Simulation summary

| Crystal | Symmetry | Case | Theory | Result |
|---|---|---|---|---|
| CsNa8Br | R3m | (0001) surface | r2SCAN+rVV10 | surface energy γ 0.3 J m-2 |
| BMgPd₃ | #62 | - | DFT-r2SCAN | V/N 14 Å³ per atom |
| ZnGa3As4 | I-42m | spin-orbit: if heavy | phonons alone in r2SCAN, at 300 K | phonon-limited electrical resistivity at 300 K (r2SCAN, including any spin-orbit correction) 26.69 μΩ-cm; electron λ_mfp (300 K, r2SCAN, any SOC correction applied) 9.6 nm |
| Rh₂Se₄Zn | #227 | temperature: 300 | DFT-r2SCAN | c-axis lattice thermal conductivity at 300 K from the Boltzmann transport equation with r2SCAN 14.00 W/(m K) |
| B₂C₂Pr | #127 | - | phonons alone in r2SCAN, at 300 K | r2SCAN electron mean free path at 300 K 10.7 nm |
| BNSc₃ | #156 | - | DFT-r2SCAN | formation energy per atom -0.9 eV per atom |
| Pt2TiO6 | P42/mnm | - | r2SCAN+U, at 300 K with vibrations | atomic volume at 300 K with phonon contributions (r2SCAN+U) 10.84 Å³ per atom |
| MnNbTe | #216 | wavelength: 589 | HSE06 with independent particles, at long wavelengths | n(0) (HSE06, IPA) 4.54; Δn(ω→0) (IPA on HSE06 bands) 0.000 |
| Mg₇Sb₂Sn₂ | #166 | - | r2SCAN+rVV10 | formation energy per atom -0.4 eV per atom |
| Ge₂NiO₇Si | #4 | - | r2SCAN+U | volumetric mass density 4.89 g/cm³ |
| Ag₃CsK₂P₂ | #166 | - | r2SCAN+rVV10 | calculated energy gap 1.2 eV |
| YCuZn2Te4 | R3m | - | an optimally tuned hybrid (PBE-based, with a spin-orbit correction) | calculated optimally tuned hybrid-functional separation between the lowest direct gap and the fundamental gap 0.83 eV |